Simulation summary

- near-interface Si_Al in an a-Al2O3/a-InGaZn4O7 stack, at a depth of 5.2 Å in amorphous Al2O3 from interface 1, 4-fold coordinated by O: r2SCAN (remark: one site in one model; shallow levels aren't counted) stable charge state across the a-InGaZn4O7 band gap 1 e